Cs2LiRhF6 (P-3m1, No. 164)
functional: r2SCAN+D3(BJ)
average volume per atom: 16.8 Å^3/atom